crystal	symmetry	method	result
Ba(NO3)Cl	Pnma	r2SCAN	rms displacement along one axis at 298 K (Ba) 0.120 Å; rms displacement along one axis at 298 K (N) 0.121 Å; rms displacement along one axis at 298 K (Cl) 0.125 Å; rms displacement along one axis at 298 K (O) 0.155 Å
Ni3In	P63/mmc	r2SCAN	rms displacement along one axis at 298 K (Ni) 0.079 Å; rms displacement along one axis at 298 K (In) 0.072 Å
tetragonal PtY₂N₂	I4/mmm, tetragonal	r2SCAN	rms displacement along one axis at 298 K (Y) 0.061 Å; rms displacement along one axis at 298 K (Pt) 0.073 Å; rms displacement along one axis at 298 K (N) 0.069 Å
tetragonal Ga₂CuAsTe₂	I4̄m2, tetragonal	r2SCAN+rVV10	rms displacement along one axis at 298 K (Cu) 0.120 Å; rms displacement along one axis at 298 K (Ga) 0.101 Å; rms displacement along one axis at 298 K (As) 0.093 Å; rms displacement along one axis at 298 K (Te) 0.096 Å
monoclinic Ni₃Zn₂O₈	C2/m, monoclinic	r2SCAN+U	rms displacement along one axis at 298 K (Zn) 0.077 Å; rms displacement along one axis at 298 K (Ni) 0.057 Å; rms displacement along one axis at 298 K (O) 0.072 Å
hexagonal Mg₃BN₃ (magnesium boron nitride)	P6₃/m, hexagonal	r2SCAN	rms displacement along one axis at 298 K (Mg) 0.070 Å; rms displacement along one axis at 298 K (B) 0.062 Å; rms displacement along one axis at 298 K (N) 0.065 Å
orthorhombic KBePO₄ (potassium beryllium phosphate)	Pna2₁, orthorhombic	r2SCAN	rms displacement along one axis at 298 K (K) 0.130 Å; rms displacement along one axis at 298 K (Be) 0.084 Å; rms displacement along one axis at 298 K (P) 0.072 Å; rms displacement along one axis at 298 K (O) 0.105 Å
NdZn5	P6/mmm	r2SCAN	rms displacement along one axis at 298 K (Nd) 0.091 Å; rms displacement along one axis at 298 K (Zn) 0.099 Å
Nd2Sn2O7	Fd-3m	r2SCAN	rms displacement along one axis at 298 K (Nd) 0.072 Å; rms displacement along one axis at 298 K (Sn) 0.053 Å; rms displacement along one axis at 298 K (O) 0.074 Å
cubic ErNaCs₂Cl₆	Fm3̄m, cubic	r2SCAN+rVV10	rms displacement along one axis at 298 K (Cs) 0.166 Å; rms displacement along one axis at 298 K (Na) 0.127 Å; rms displacement along one axis at 298 K (Er) 0.106 Å; rms displacement along one axis at 298 K (Cl) 0.175 Å
monoclinic ordered Ba₀.₂Ca₀.₈Te	C2/m, monoclinic	r2SCAN+rVV10	rms displacement along one axis at 298 K (Ba) 0.104 Å; rms displacement along one axis at 298 K (Ca) 0.112 Å; rms displacement along one axis at 298 K (Te) 0.103 Å
hexagonal Ta₆Sr₃Si₄O₂₆	P6̄2m, hexagonal	r2SCAN	rms displacement along one axis at 298 K (Sr) 0.125 Å; rms displacement along one axis at 298 K (Ta) 0.065 Å; rms displacement along one axis at 298 K (Si) 0.065 Å; rms displacement along one axis at 298 K (O) 0.102 Å
InGaTeO6	P-31c	r2SCAN	rms displacement along one axis at 298 K (In) 0.062 Å; rms displacement along one axis at 298 K (Ga) 0.064 Å; rms displacement along one axis at 298 K (Te) 0.053 Å; rms displacement along one axis at 298 K (O) 0.072 Å
orthorhombic FeVP	Pnma, orthorhombic	r2SCAN	rms displacement along one axis at 298 K (V) 0.065 Å; rms displacement along one axis at 298 K (Fe) 0.053 Å; rms displacement along one axis at 298 K (P) 0.057 Å
tetragonal ordered ZnTe₀.₂Se₀.₈	I4̄m2, tetragonal	r2SCAN	rms displacement along one axis at 298 K (Zn) 0.113 Å; rms displacement along one axis at 298 K (Te) 0.099 Å; rms displacement along one axis at 298 K (Se) 0.096 Å
AgAl5Te8	P-42m	r2SCAN+rVV10	rms displacement along one axis at 298 K (Ag) 0.162 Å; rms displacement along one axis at 298 K (Al) 0.115 Å; rms displacement along one axis at 298 K (Te) 0.116 Å
FeTa2O6	P42/mnm	r2SCAN+U	rms displacement along one axis at 298 K (Fe) 0.074 Å; rms displacement along one axis at 298 K (Ta) 0.070 Å; rms displacement along one axis at 298 K (O) 0.077 Å
monoclinic Ni₄ZnO₅	C2/m, monoclinic	r2SCAN+U	rms displacement along one axis at 298 K (Zn) 0.069 Å; rms displacement along one axis at 298 K (Ni) 0.061 Å; rms displacement along one axis at 298 K (O) 0.070 Å
cubic Bi₁₂SiO₂₀ (bismuth silicon oxide)	I23, cubic	r2SCAN	rms displacement along one axis at 298 K (Bi) 0.103 Å; rms displacement along one axis at 298 K (Si) 0.084 Å; rms displacement along one axis at 298 K (O) 0.112 Å
monoclinic IrCu₂O₅	C2/c, monoclinic	r2SCAN	rms displacement along one axis at 298 K (Cu) 0.072 Å; rms displacement along one axis at 298 K (Ir) 0.059 Å; rms displacement along one axis at 298 K (O) 0.081 Å
hexagonal InPt₂Y	P6₃/mmc, hexagonal	r2SCAN	rms displacement along one axis at 298 K (Y) 0.080 Å; rms displacement along one axis at 298 K (Pt) 0.084 Å; rms displacement along one axis at 298 K (In) 0.087 Å
rhombohedral KLuS₂ (potassium lutetium sulfide)	R3̄m, rhombohedral	r2SCAN	rms displacement along one axis at 298 K (K) 0.119 Å; rms displacement along one axis at 298 K (Lu) 0.084 Å; rms displacement along one axis at 298 K (S) 0.088 Å
tetragonal VMg₂O₄	I4₁/amd, tetragonal	r2SCAN+U	rms displacement along one axis at 298 K (Mg) 0.071 Å; rms displacement along one axis at 298 K (V) 0.061 Å; rms displacement along one axis at 298 K (O) 0.072 Å
Sc4N2S3	C2/m	r2SCAN	rms displacement along one axis at 298 K (Sc) 0.072 Å; rms displacement along one axis at 298 K (N) 0.075 Å; rms displacement along one axis at 298 K (S) 0.083 Å